compound & space group & case & functional & r_min(K–N), charge state q = -1 [Å] & K off-site displacement, q = -1 [Å] & r_min(K–N), charge state q = -2 [Å] & K off-site displacement, q = -2 [Å] & r_min(K–N), charge state q = -3 [Å] & K off-site displacement, q = -3 [Å] \\
\hline
β-silicon nitride & P63/m, No. 176 & K_Si defect & DD-RSH-CAM & 2.43 & 2.38 & 2.42 & 2.31 & 2.40 & 2.31 \\